Crystal & Symmetry & System & Theory & Result \\
\hline
CPd₂V₂ & R3̄m, rhombohedral & - & PET-OMat-S (machine-learned potential) & bulk elastic modulus 175 GPa \\
BaBi₂CaZn & Cmc2₁, orthorhombic & +1.5% biaxial strain in the (001) plane, other dimensions held & PBEsol & total energy per atom referenced to zero strain 4.226 meV per atom; half-trace of the in-plane stress tensor (compression negative) 1.378 GPa \\
Ti3MoWAl & I4/mmm & - & PET-OMat-S (machine-learned potential) & vt (polycrystal) 1.958 km s⁻¹; elastic-constant Debye temperature TD 261.0 K \\
CaOSZn & P6₃mc, hexagonal & +0.75% uniaxial strain along [11-20] & r2SCAN+D3(BJ) & ε(0) 10.0 \\
La₂RhTe & R3̄m, rhombohedral & - & v2-sregTM & density of states within about 0.2 eV of the Fermi energy 0.639 states/eV per atom; mean magnitude of the group velocity on the Fermi surface 4.173 10⁵ m/s \\
AlNiZnZr & P6̄m2, hexagonal & - & SevenNet-0 (machine-learned potential) & volume per atom 15.8 Å3/atom \\
GdSbO4 & P2/c & - & optB86b-vdW+U & magnetic moment per atom 1.17 μB/atom \\
MgMoRh₂ & P4/mmm, tetragonal & - & LDA & density of states within about 0.2 eV of the Fermi energy 0.686 states/eV per atom \\
Mg₂ZnZr₂ & I4/mmm, tetragonal & - & MACE-MPA-0 (machine-learned potential) & heat of formation -0.10 eV per atom \\
AsIn₅P₄ & I4̄m2, tetragonal & - & PET-OMAD-S+D3(BJ) (machine-learned potential) & heat of formation -0.15 eV per atom \\
RhSn₂ & I4/mcm, tetragonal & - & PBEsol & basal-plane ρe-ph at room temperature 13.92 μΩ-cm; 300 K lattice-scattering resistivity along c 27.30 μΩ-cm; EPC constant λ 0.392; mean free path le of conduction electrons at room temperature 10.15 nm \\
NiPt₄ & I4/m, tetragonal & - & EAM (force field) & largest normal-mode wavenumber at the simulation cell's Brillouin-zone center 197.1 1/cm \\
AlIr₂SiSr₂ & P4mm, tetragonal & -3% biaxial strain in the (001) plane & MACE-MPA-0 (machine-learned potential) & softest optical mode frequency at q = 0 (negative if unstable) 90.49 1/cm \\
AgHfTi & P4/nmm, tetragonal & - & PBEsol & density of states within about 0.2 eV of the Fermi energy 0.690 states/eV per atom; shear modulus (VRH average) 53.86 GPa; Hill Young's modulus EH 141.4 GPa; elastic constant C11 162.9 GPa; elastic constant C12 113.3 GPa; elastic constant C13 92.69 GPa \\
two-layer pseudowollastonite (CaO₃Si) & - & +2.4% uniaxial strain along [001], other dimensions held & PBEsol & theoretical smallest valence-to-conduction band gap at the same k-point 4.657 eV \\
KNaRbSe₄Ta & I4̄, tetragonal & - & PBEsol & volume per atom 33.5 Å3/atom \\